Simulation summary

AgPdF4 (C2/m) was studied in r2SCAN, where its calculated VBM–CBM gap equals 0.4 eV.